Computed values

Mg3Au4Sn (Im-3m) by r2SCAN meta-GGA -> interband ε2 (0.5 eV) 72, interband ε2 (0.75 eV) 72, interband ε2 (1 eV) 57, interband ε2 (1.25 eV) 40, interband ε2 (1.5 eV) 24, interband ε2 (2 eV) 12
Ag3Ga5 (Pmm2) by r2SCAN meta-GGA -> interband ε2 (3 eV) 7.4, interband ε2 (5 eV) 2.6
tetragonal Ca₂Ir₃AgSn₄ (P4̄m2, #115) by r2SCAN meta-GGA -> interband ε2 (3 eV) 7.4, interband ε2 (5 eV) 6.5
monoclinic Hf₆GeAs₃P₂ (C2/m, #12) by r2SCAN meta-GGA -> interband ε2 (3 eV) 12, interband ε2 (5 eV) 11
tetragonal AcMg₂In₂ (I4/mmm, #139) by r2SCAN meta-GGA -> interband ε2 (3 eV) 16, interband ε2 (5 eV) 3.9
Yb2Au3Sn2 (R-3m) by r2SCAN meta-GGA -> interband ε2 (0.5 eV) 79, interband ε2 (0.75 eV) 62, interband ε2 (1 eV) 41, interband ε2 (1.25 eV) 31, interband ε2 (1.5 eV) 29, interband ε2 (2 eV) 26
orthorhombic SrAg₂Zn₁₀ (Fmmm, #69) by r2SCAN meta-GGA -> interband ε2 (3 eV) 9.4, interband ε2 (5 eV) 3.4
tetragonal Co₂ZnGa (I4/mmm, #139) by r2SCAN meta-GGA -> interband ε2 (0.5 eV) 25, interband ε2 (0.75 eV) 32, interband ε2 (1 eV) 30, interband ε2 (1.25 eV) 27, interband ε2 (1.5 eV) 26, interband ε2 (2 eV) 19
monoclinic Ba₅Au₂Zn₅ (C2/m, #12) by r2SCAN meta-GGA -> interband ε2 (0.5 eV) 74, interband ε2 (0.75 eV) 51, interband ε2 (1 eV) 30, interband ε2 (1.25 eV) 21, interband ε2 (1.5 eV) 15, interband ε2 (2 eV) 11
trigonal LiMg₃Rh₂ (P3̄m1, #164) by r2SCAN meta-GGA -> interband ε2 (3 eV) 9.5, interband ε2 (5 eV) 2.9
orthorhombic Ca₂Pd₂Ge₃ (Cmcm, #63) by r2SCAN meta-GGA -> interband ε2 (0.5 eV) 25, interband ε2 (0.75 eV) 21, interband ε2 (1 eV) 19, interband ε2 (1.25 eV) 17, interband ε2 (1.5 eV) 19, interband ε2 (2 eV) 14
tetragonal La₂SbO (P4/nmm, #129) by r2SCAN+rVV10 -> interband ε2 (3 eV) 9.2, interband ε2 (5 eV) 6.3
rhombohedral Sc₄Ir₂Si (R3̄m, #166) by r2SCAN meta-GGA -> interband ε2 (3 eV) 12, interband ε2 (5 eV) 13
monoclinic Ca₃In₂Ge₄ (C2/m, #12) by r2SCAN meta-GGA -> interband ε2 (0.5 eV) 12, interband ε2 (0.75 eV) 9.7, interband ε2 (1 eV) 13, interband ε2 (1.25 eV) 18, interband ε2 (1.5 eV) 23, interband ε2 (2 eV) 25
orthorhombic Sr₂Pt₂Zn (Immm, #71) by r2SCAN meta-GGA -> interband ε2 (3 eV) 8.5, interband ε2 (5 eV) 5.2
Fe2WAl (P4/mmm) by r2SCAN meta-GGA -> interband ε2 (0.5 eV) 34, interband ε2 (0.75 eV) 40, interband ε2 (1 eV) 45, interband ε2 (1.25 eV) 35, interband ε2 (1.5 eV) 29, interband ε2 (2 eV) 18
tetragonal CaPd₉Bi₂ (P4/mmm, #123) by r2SCAN meta-GGA -> interband ε2 (3 eV) 12, interband ε2 (5 eV) 6.2
rhombohedral MgCu (R3̄m, #166) by r2SCAN meta-GGA -> interband ε2 (0.5 eV) 64, interband ε2 (0.75 eV) 26, interband ε2 (1 eV) 20, interband ε2 (1.25 eV) 16, interband ε2 (1.5 eV) 13, interband ε2 (2 eV) 11
hexagonal Th₂ScB₆C₃ (P6/mmm, #191) by r2SCAN meta-GGA -> interband ε2 (3 eV) 10, interband ε2 (5 eV) 8.3
tetragonal YSc₂Ag₃ (P4/mmm, #123) by r2SCAN meta-GGA -> interband ε2 (0.5 eV) 84, interband ε2 (0.75 eV) 34, interband ε2 (1 eV) 14, interband ε2 (1.25 eV) 9.5, interband ε2 (1.5 eV) 7.4, interband ε2 (2 eV) 6.4
hexagonal Ti₄SnC₂As (P6̄m2, #187) by r2SCAN meta-GGA -> interband ε2 (0.5 eV) 54, interband ε2 (0.75 eV) 38, interband ε2 (1 eV) 32, interband ε2 (1.25 eV) 28, interband ε2 (1.5 eV) 28, interband ε2 (2 eV) 15
hexagonal PrCuSn (P6₃/mmc, #194) by r2SCAN meta-GGA -> interband ε2 (3 eV) 11, interband ε2 (5 eV) 9.7
orthorhombic CuInPoSe (I2₁2₁2₁, #24) by r2SCAN+rVV10 -> interband ε2 (0.5 eV) 4.2, interband ε2 (0.75 eV) 4.0, interband ε2 (1 eV) 4.4, interband ε2 (1.25 eV) 7.2, interband ε2 (1.5 eV) 12, interband ε2 (2 eV) 8.3
trigonal BiAuSe (P3m1, #156) by r2SCAN+rVV10 -> interband ε2 (3 eV) 11, interband ε2 (5 eV) 3.9
trigonal ZrRh₂In₂ (P3̄m1, #164) by r2SCAN meta-GGA -> interband ε2 (0.5 eV) 42, interband ε2 (0.75 eV) 29, interband ε2 (1 eV) 19, interband ε2 (1.25 eV) 18, interband ε2 (1.5 eV) 16, interband ε2 (2 eV) 15
orthorhombic V₆SiC₄ (Cmcm, #63) by r2SCAN meta-GGA -> interband ε2 (0.5 eV) 79, interband ε2 (0.75 eV) 68, interband ε2 (1 eV) 49, interband ε2 (1.25 eV) 36, interband ε2 (1.5 eV) 27, interband ε2 (2 eV) 18
hexagonal Pd₅AuAl₃ (P6₃/mcm, #193) by r2SCAN meta-GGA -> interband ε2 (3 eV) 8.3, interband ε2 (5 eV) 5.6
orthorhombic Sc₆Ag₅Al (Cmmm, #65) by r2SCAN meta-GGA -> interband ε2 (0.5 eV) 72, interband ε2 (0.75 eV) 26, interband ε2 (1 eV) 15, interband ε2 (1.25 eV) 14, interband ε2 (1.5 eV) 12, interband ε2 (2 eV) 9.2
orthorhombic MgAg₃Zn₄ (Immm, #71) by r2SCAN meta-GGA -> interband ε2 (3 eV) 8.1, interband ε2 (5 eV) 2.5
cubic Hf₄Ir₇Ga₆ (Im3̄m, #229) by r2SCAN meta-GGA -> interband ε2 (3 eV) 25, interband ε2 (5 eV) 10
rhombohedral LaYBiAs (R3m, #160) by r2SCAN+rVV10 -> interband ε2 (3 eV) 12, interband ε2 (5 eV) 9.2
orthorhombic Ta₂NbRu₃ (Pmma, #51) by r2SCAN meta-GGA -> interband ε2 (0.5 eV) 57, interband ε2 (0.75 eV) 46, interband ε2 (1 eV) 39, interband ε2 (1.25 eV) 36, interband ε2 (1.5 eV) 34, interband ε2 (2 eV) 29